Calculated properties

When ordered W1.5Mo1.5Ru (P-4m2) is calculated with r2SCAN+SOC, the density of electronic states g(E) within roughly 0.2 eV on either side of the Fermi level is 1.018 states/eV per atom.

When Ta2P3 (P-6m2) (keeping the Mo2P3 lattice) is calculated with HSE12s, the density of electronic states g(E) within roughly 0.2 eV on either side of the Fermi level is 0.425 states/eV per atom.

We ran MS-B86bl on Os3As2 (P-3m1) (shear strain of +3% between the [0001] and [11-20] directions) and found that its density of electronic states g(E) within roughly 0.2 eV on either side of the Fermi level is 0.693 states/eV per atom, its strain energy per atom is 3.970 meV/atom and its shear stress τ is 2.756 GPa.

We ran rev-vdW-DF2 on HfTe2 (P63mc) ((0001)-plane biaxial strain: +2%) and found that its density of electronic states g(E) within roughly 0.2 eV on either side of the Fermi level is 0.275 states/eV per atom, its strain energy per atom is 5.488 meV/atom and its mean in-plane normal stress in the tension-positive convention is 1.542 GPa.

When Pb3GeSn2 (P3m1) is calculated with WC, the density of electronic states g(E) within roughly 0.2 eV on either side of the Fermi level is 0.211 states/eV per atom.

We ran rMS-RPBEl on BaNiSnSb (Cmcm) and found that its density of electronic states g(E) within roughly 0.2 eV on either side of the Fermi level is 0.476 states/eV per atom.

We ran HISS on V4MoAl (P4/mmm) and found that its density of electronic states g(E) within roughly 0.2 eV on either side of the Fermi level is 0.531 states/eV per atom.

We ran LDA on SrCaPt3Zn (R3m) (uniaxially strained by -1.5% along [1-100]) and found that its density of electronic states g(E) within roughly 0.2 eV on either side of the Fermi level is 0.273 states/eV per atom, its strain energy per atom is 2.326 meV/atom and its uniaxial stress (tension positive) is -2.813 GPa.

We ran PBEsol on La2GaSi2 (P4/mbm) (remark: doubtful: the k-mesh, or the interpolation on it, may be too coarse) and found that its density of electronic states g(E) within roughly 0.2 eV on either side of the Fermi level is 0.494 states/eV per atom.

We ran LDA (VWN) on W6MoRh (Cmmm) and found that its density of electronic states g(E) within roughly 0.2 eV on either side of the Fermi level is 0.916 states/eV per atom.

We ran r2SCAN on AgMgBi (C2/m) and found that its density of electronic states g(E) within roughly 0.2 eV on either side of the Fermi level is 0.084 states/eV per atom.

We ran HSE06 on TaMo8 (I4/mmm) (shear strain of +0.75% between the [001] and [100] directions) and found that its density of electronic states g(E) within roughly 0.2 eV on either side of the Fermi level is 0.393 states/eV per atom, its strain energy per atom is 0.250 meV/atom and its shear stress τ is 0.733 GPa.